Compound  Case  Theory  Energy relative to the unstrained structure [meV atom⁻¹]  Average in-plane stress (tensile positive) [GPa]
beta-Sn$_{3}$N$_{4}$  under biaxial strain of -3% in the (0001) plane, other dimensions fixed  revPBE+D3(BJ)  23.59  -7.964